- Sr3Mn2TaO9 (P-3m1): r²SCAN+U nearest-neighbour bond length d(Mn–O) 1.93 angstrom, nearest-neighbour bond length d(Ta–O) 1.97 angstrom, nearest-neighbour bond length d(Sr–O) 2.70 angstrom
- SrCa7Mn7TiO23 (P1): r²SCAN+U ħω_p 1.68 eV, rms band velocity at the Fermi level 3.88 ×10⁵ m/s, ρ0 × λ 72.0 ×10⁻¹⁶ Ω m², smallest principal plasma frequency 1.46 eV, plasma frequency along the direction where it is highest 1.90 eV, resistivity–mean free path product along the best axis 58.8 ×10⁻¹⁶ Ω m²
- HfGaAl (Cmmm): DFT-r2SCAN reflection dip wavelength λ_dip 670 nm, reflectivity at the bottom of the spectral dip 53 %
- KLi3Pa4O12 (Im-3): r²SCAN shifted to the HSE06 gap E_onset (direct absorption, α = 10/μm) 5.75 eV, absorption coefficient at 589 nm from direct transitions 0.00 per μm, ideal solar conversion efficiency of a 0.5 micron thick PV cell without phonon-assisted absorption 0.0 %
- KLiPbS2 (C2/m): r²SCAN+rVV10 (remark: elastically unstable) C46 0.7 GPa
- Cs2WS4 (Pnma): r²SCAN+rVV10 G 9.3 GPa, E 23.6 GPa, Poisson ratio 0.27, mass per unit volume 4.16 g/cm^3, hydrostatic bulk modulus 17.1 GPa, Ranganathan–Ostoja-Starzewski anisotropy index 0.12
- CuNi2TeO6 (P1): r²SCAN+U magnetization 0.11 T
- SrB2Se4 (R-3): DFT-HSE06 computed direct gap Eg^dir 3.21 eV, computed E_gap with SO coupling 3.20 eV
- Ti6MnRh5 (Cmmm): DFT-r2SCAN nearest-neighbour bond length d(Ti–Mn) 2.61 angstrom, nearest-neighbour bond length d(Ti–Rh) 2.63 angstrom
- Fr2YAgCl6 (Fm-3m): r²SCAN+rVV10 conduction-band effective mass 0.41 m_e
- NdOs4As12 (Im-3): DFT-r2SCAN mean Bader charge on neodymium atoms 1.75 e, mean Bader charge on osmium atoms -0.13 e, mean Bader charge on arsenic atoms -0.10 e
- PbIn2PuO8 (Cmmm): r²SCAN shifted to the HSE06 gap refractive index na at 589 nm 2.51, b-axis refractive index at 589 nm 2.20, index of refraction along c at a wavelength of 589 nm 2.62
- PbZnCo2F8 (P2/m): DFT-HSE06 computed direct gap Eg^dir 4.99 eV, computed E_gap with SO coupling 4.96 eV
- Ca3UTi4O12 (Pm): r²SCAN+U heat of formation -3.4 eV per atom
- Rh3PtGa4 (I4/mmm): DFT-r2SCAN density of electronic states at εF 0.55 per eV per atom
- Cu(HSeO3)2·2H2O (P21/c): r²SCAN+rVV10 hole density-of-states effective mass 9.0 m_e, valence-band effective DOS at 300 K 6.8e+20 cm^-3, separation of the two highest valence bands in the VBM spin channel 0.01 eV